| formula | space group | system | functional | result |
|---|---|---|---|---|
| copper disulfide | Pa-3 | - | DFT (r2SCAN) | net moment 0.00 μB/atom |
| P4 Ti1 W1 | Cm | - | DFT (r2SCAN) | density 6.55 g/cm³; energy above competing phases 25 meV/atom; cohesive energy 5.01 eV/atom; states at Fermi level 0.05 per eV per atom |
| Ac1 Ge3 | R-3m | - | DFT (r2SCAN) | energy of formation -0.41 eV/atom |
| Ba3Ir2O9 | P-6m2 | (0001) surface | DFT (r2SCAN) | surface energy 0.40 J/m2 |
| Al1 As2 Rb1 Zn1 | I-4m2 | - | DFT (r2SCAN) | computed band gap 0.99 eV |
| Zn2Sn2Sb3As | C2 | - | hybrid DFT (HSE06) | computed band gap 0.47 eV |
| ordered Ga0.5Al0.5SiAs(21-30) surface | P6_3mc | - | r2SCAN+rVV10 | surface energy 1.19 J/m2 |
| Lu2Ge2O7 | Fdd2 | - | r2SCANh, of the electrons alone, at long wavelengths | birefringence 0.031; refractive index 1.809 |